{"formula": "low-density non-crystalline InGaZnO4 (mass density 4.75 g/cm³)", "case": "O atom (neighbours Ga at 1.81 Å (which has 3 O), Zn at 1.91 Å (4 O), In at 2.08 Å (5 O); 3.01 Å from the defect) at an O vacancy (charge +1; the missing O was bonded to 1 In and 2 Ga; nearest metals In at 1.8 Å, Ga at 1.8 Å, Ga at 2.8 Å, Ga at 3.2 Å and Zn at 3.6 Å)", "xc": "LAK on r²SCAN geometries", "remark": "a learned potential made the glass; this form is never the stable one in HSE06", "s-projected atomic spin population (PAW sphere) [electrons]": 0.005, "p contribution to the atom's net spin in its projector augmented-wave (PAW) sphere [electrons]": 0.053}
{"formula": "amorphous phase of In-Ga-Zn-O with 1:3:2 cation stoichiometry", "case": "O atom (neighbours Ga at 1.87 Å (which has 4 O), Ga at 1.95 Å (5 O), In at 2.25 Å (5 O); H at 2.21 Å; 2.21 Å from the defect) at interstitial H (charge 0; as H on metal; nearest metals Zn at 1.9 Å, In at 2.2 Å, Ga at 2.2 Å, Ga at 3.1 Å and Ga at 3.3 Å)", "xc": "LAK on r²SCAN geometries", "remark": "a learned potential made the glass; the structure isn't a minimum in HSE06; this form is never the stable one in HSE06", "s-projected atomic spin population (PAW sphere) [electrons]": 0.006, "p contribution to the atom's net spin in its projector augmented-wave (PAW) sphere [electrons]": 0.126}
{"formula": "amorphous phase of In-Ga-Zn-O with 1:2:1 cation stoichiometry", "case": "In atom (neighbours O at 2.05, 2.09, 2.21, 2.23 and 2.35 Å; nearest metal Ga at 2.97 Å; 5.24 Å from the defect) at an O vacancy holding one H (charge 0; as H on metal; the missing O was bonded to 1 In, 2 Ga and 1 Zn; nearest metals Ga at 1.7 Å, In at 1.8 Å, Ga at 2.1 Å, Zn at 2.6 Å and Zn at 3.6 Å)", "xc": "r2SCAN", "remark": "a learned potential made the glass; this form is never the stable one in HSE06", "s-projected atomic spin population (PAW sphere) [electrons]": 0.005, "p contribution to the atom's net spin in its projector augmented-wave (PAW) sphere [electrons]": 0.003, "d-orbital spin population in the atom's PAW sphere [electrons]": 0.000}
{"formula": "a-Ga-Zn-O (cation ratio Ga:Zn = 1:1)", "case": "Ga atom (neighbours O at 1.83, 1.84 and 1.96 Å; nearest metal Zn at 3.01 Å; 1.69 Å from the defect) with the most spin in its sphere at an O vacancy (charge +1; the missing O was bonded to 1 Ga and 2 Zn; nearest metals Ga at 1.7 Å, Zn at 2.0 Å, Zn at 2.1 Å, Zn at 2.9 Å and Zn at 3.8 Å)", "xc": "HSE06 on r²SCAN geometries", "remark": "a learned potential made the glass; this form is never the stable one in HSE06", "s-projected atomic spin population (PAW sphere) [electrons]": 0.122, "p contribution to the atom's net spin in its projector augmented-wave (PAW) sphere [electrons]": 0.121, "d-orbital spin population in the atom's PAW sphere [electrons]": 0.007}
{"formula": "a-Ga-Zn-O (cation ratio Ga:Zn = 5:1)", "case": "Ga atom (neighbours O at 1.81, 1.82, 1.87 and 1.89 Å; nearest metal Ga at 3.02 Å; 5.18 Å from the defect) at an O vacancy holding one H (charge 0; as H on metal; the missing O was bonded to 3 Ga; nearest metals Ga at 1.8 Å, Ga at 1.9 Å, Ga at 2.8 Å, Ga at 2.9 Å and Zn at 3.4 Å)", "xc": "LAK on r²SCAN geometries", "remark": "a learned potential made the glass; the structure isn't a minimum in HSE06; this form is never the stable one in HSE06", "s-projected atomic spin population (PAW sphere) [electrons]": 0.002, "p contribution to the atom's net spin in its projector augmented-wave (PAW) sphere [electrons]": 0.002, "d-orbital spin population in the atom's PAW sphere [electrons]": 0.001}
{"formula": "a-Ga-Zn-O (cation ratio Ga:Zn = 1:2)", "case": "Zn atom (neighbours O at 1.87, 1.87, 1.99 and 2.38 Å; nearest metal Zn at 2.75 Å; 4.68 Å from the defect) at an O vacancy (charge +1; the missing O was bonded to 1 Ga and 2 Zn; nearest metals Ga at 1.9 Å, Zn at 2.2 Å, Zn at 2.3 Å, Zn at 3.3 Å and Zn at 3.4 Å)", "xc": "LAK on r²SCAN geometries", "remark": "a learned potential made the glass; this form is never the stable one in HSE06", "s-projected atomic spin population (PAW sphere) [electrons]": 0.006, "p contribution to the atom's net spin in its projector augmented-wave (PAW) sphere [electrons]": 0.004, "d-orbital spin population in the atom's PAW sphere [electrons]": 0.001}